Calculated properties

compound & symmetry & case & method & calculated energy gap [eV] & expt. \\
\hline
Ga4AlPN6 & R3 & - & HSE06 & 2.6 & - \\
orthorhombic Li$_4$Sc$_3$Si$_4$ & Immm & - & PBEsol & 0.0 & - \\
rhombohedral In$_2$ZnSe$_4$ & R3m & under biaxial strain of +1% in the (0001) plane & HSE06+D3 & 0.8 & unstrained In2ZnSe4 (thiogallate, I-4): band gap = 1.74 eV (300 K, indirect, optical) \\
orthorhombic ordered MoS$_{0.5}$Se$_{1.5}$ & Pmm2 & - & HLE16 & 1.0 & - \\
trigonal In$_4$Fe$_3$Mn$_2$ & P$\bar{3}$m1 & at 12 GPa & PBEsol+DMFT & 0.0 & - \\
tetragonal scheelite VBiO$_4$ & - & (001) in-plane biaxial strain of +1.6%, no out-of-plane cell relaxation & HSE06 & 3.5 & - \\
trigonal ScLaH$_2$ClI$_3$ & P3m1 & - & r2SCAN & 2.1 & - \\
monoclinic NiK$_4$O$_4$ & C2/m & with the lattice vectors of Rb$_4$NiO$_4$ & PBEsol & 0.0 & - \\
cubic CuNb$_4$Te$_8$ & F$\bar{4}$3m & - & PBEsol+DMFT & 0.0 & - \\
rhombohedral ZrAl$_2$BaO$_6$ & R32 & - & QSGW & 5.9 & - \\
monoclinic NiCo$_3$Rh$_8$Mo$_4$ & Cm & under biaxial strain of -1% in the (010) plane & r2SCAN & 0.0 & - \\
trigonal InCuSc$_2$O$_5$ & P3m1 & - & PBEsol & 0.0 & - \\
Bi2TaPO8 & P2/c & - & r2SCAN & 4.3 & - \\
Fe7Ni3 & C2/m & +2% uniaxial strain along [001] & PBEsol+DMFT & 0.0 & - \\
tetragonal Mo$_7$Ta & P4/mmm & -0.8% [110] uniaxial strain & r2SCAN & 0.0 & - \\
triclinic C$_4$H$_6$N$_4$O$_3$Se$_2$ & P$\bar{1}$ & (100) in-plane biaxial strain of -2.4%, no out-of-plane cell relaxation & HSE06+D3(BJ) & 4.2 & - \\
orthorhombic Co$_2$FeTi$_2$ & Immm & -2% [001] uniaxial strain & PBEsol+DMFT & 0.0 & - \\
trigonal Pb$_7$SiC$_4$ & P3m1 & at 2 GPa & MS-PBEl & 0.0 & - \\
rhombohedral InNi$_3$Sc$_4$ & R$\bar{3}$m & - & AM05 & 0.0 & - \\
orthorhombic ordered Mg$_{0.75}$Cd$_{0.25}$O & Pmmm & - & r2SCAN & 2.5 & - \\
monoclinic Pt$_3$ZrGe$_2$Si$_2$ & Pm & - & HSE03+SOC & 0.0 & - \\
trigonal CaAt$_2$ & P$\bar{3}$m1 & - & r2SCAN+D3(BJ) & 3.6 & - \\
rhombohedral ordered In$_{0.75}$Ga$_{0.25}$Se & R3m & under biaxial strain of +1% in the (0001) plane & HSE06+D3 & 1.0 & - \\
cubic CdLiRb$_2$F$_6$ & Fm$\bar{3}$m & under biaxial strain of +0.5% in the (001) plane & OFR2 & 0.0 & - \\
cubic AlIrZrSr & F$\bar{4}$3m & - & HSEsol & 1.1 & - \\
trigonal BiPbTe$_3$ & P$\bar{3}$1m & - & HSE06+D3(BJ) & 0.0 & - \\
monoclinic ordered Pb$_2$SnS$_{1.5}$Se$_{1.5}$ & Cm & (100) in-plane biaxial strain of -1.5%, no out-of-plane cell relaxation & optB88-vdW & 0.4 & - \\
Cs3K3H4F2 & C2 & - & r2SCAN & 3.4 & - \\
trigonal ordered Ga$_{0.5}$Al$_{0.5}$P$_{0.5}$Sb$_{0.5}$ & P3m1 & [0001], [11$\bar{2}$0] shear strain component = +1.12% & LDA & 0.0 & - \\
tetragonal MoZr$_2$Si$_2$ & P4/mbm & [110], [001] shear strain component = +3.6% & r2SCAN & 0.0 & - \\
ZnAl2SnO6 & R3 & R3 order with 46% unlike pairs & HSE06 & 4.9 & - \\
tetragonal BiGa$_2$Ir$_4$Nb$_4$Sb & I$\bar{4}$ & - & vdW-DF2 & 0.3 & - \\